Calculated properties

When a freestanding (011)-oriented Hf0.5Zr0.5O2 thin film 10 cation layers thick, cut from the ferroelectric orthorhombic Pca2_1 phase (polar axis along c, alternating Hf and Zr planes, clean surfaces) is calculated with r2SCAN+rVV10 (remark: not checked against measurements; it may have no barrier to the lower form; only metastable), the effective coordination number in cation layer 7 (counted from the polarization's positive face) is 6.4, the effective coordination number in cation layer 8 (counted from the polarization's positive face) is 6.6, the effective coordination number in cation layer 9 (counted from the polarization's positive face) is 6.3 and the effective coordination number in cation layer 10 (counted from the polarization's positive face) is 5.2.